crystal; system; functional; VBM depth below vacuum [eV]
argutite (germanium(IV) oxide); (100) facet, 4.4 Å thick film; DFT (PBEsol); 8.60